Simulation summary

1. Ti3Se2S3Te in P1: HSE06+D3(BJ) (remark: doubtful: it includes the strain energy of another functional's geometry) excess enthalpy over a mechanical mixture of P31m Ti3S5Te and P31m Ti3Se5Te 0.326 meV/atom
2. Ti3Se4STe in Cm: vdW-DF-cx (remark: doubtful: it includes the strain energy of another functional's geometry) excess enthalpy over a mechanical mixture of P31m Ti3S5Te and P31m Ti3Se5Te -1.003 meV/atom